Simulation summary

1. NaMoP2O7 [P2_1/c]: r²SCAN+U ΔHf -2.45 eV per atom
2. Ta4CoC2 [Cmcm]: r2SCAN ΔHf -0.55 eV per atom
3. Cu2Zn3(SO4)2(OH)6·4H2O [P-1]: r²SCAN+U ΔHf -1.29 eV per atom
4. Li3IBr2 [Cc]: r²SCAN+rVV10 ΔHf -1.60 eV per atom
5. KUVCl6 [P-31c]: r²SCAN+U+rVV10 ΔHf -2.00 eV per atom
6. LiYMo2O8 [P-1]: r2SCAN ΔHf -2.60 eV per atom
7. C31H34Co3O6P3 [P1]: r²SCAN+rVV10 ΔHf -0.19 eV per atom
8. Li2SnGeBr6 [R3]: r²SCAN+rVV10 ΔHf -1.09 eV per atom
9. Ru2PdGa3 [Cmmm]: r2SCAN ΔHf -0.49 eV per atom
10. Ba12Ag2Au5 [C2/m]: r2SCAN ΔHf -0.44 eV per atom
11. Hf2ZrCo [P4/mmm]: r2SCAN ΔHf -0.16 eV per atom
12. MoCoP [P2_1/m]: r2SCAN ΔHf -0.54 eV per atom
13. Co3Rh3Pt2 [Pmmm]: r2SCAN ΔHf -0.05 eV per atom
14. C8H9NO9Zn [P-1]: r²SCAN+rVV10 ΔHf -0.69 eV per atom
15. LaBO3 [Pnma]: r2SCAN ΔHf -3.34 eV per atom
16. Ra2La(CO3)3F [P2_1/m]: r2SCAN ΔHf -2.61 eV per atom
17. Sr2NiAl4Ge2 [I4/mmm]: r2SCAN ΔHf -0.55 eV per atom
18. Sc2PtGe [P21/m]: r2SCAN ΔHf -1.14 eV per atom
19. C6H15ClN2S [P-1]: r²SCAN+rVV10 ΔHf -0.23 eV per atom
20. RbKH [R-3m]: r²SCAN+rVV10 ΔHf -0.14 eV per atom
21. Ba3Pt4Ga4 [Cmcm]: r2SCAN ΔHf -0.86 eV per atom
22. Ca2Zn6In [P-3m1]: r2SCAN ΔHf -0.28 eV per atom
23. CaZr(SO4)3 [R3c]: r2SCAN ΔHf -2.17 eV per atom
24. Sc7CI12 [R3]: r²SCAN+rVV10 ΔHf -1.31 eV per atom